Calculated properties

Task: estimate the HSE result for Tl3Cd8In2Te5F11 (P-4m2) (carriers: holes) (remark: or more).
Answer: hole mass in HSE06, in the heaviest direction 50 mₑ

Task: estimate the HSE result for Sr2CaCd2Sb2F4 (#139) (remark: or more).
Answer: hole mass in HSE06, in the heaviest direction 50 mₑ

Task: estimate the HSE result for CaCdAsF (#129) (remark: or more).
Answer: hole mass in HSE06, in the heaviest direction 50 mₑ

Q: What does HSE give for BaCdAsF (#129) (remark: or more)?
A: The hole mass in HSE06, in the heaviest direction is 50 mₑ.